Calculations on CuBiP$_2$Se$_6$ monolayer, CuInP$_2$S$_6$ structure type (relaxed from a polar start, dipole pointing up) with HSE06 on r²SCAN+rVV10 geometries (remark: not checked against measurements; another form is lower than the polar one) yield a valence band maximum at 0.50 of the way from Γ to M relative to the upper vacuum level of -6.028 eV and a vacuum-aligned CBM at the Gamma point (top-side vacuum reference) of -3.787 eV.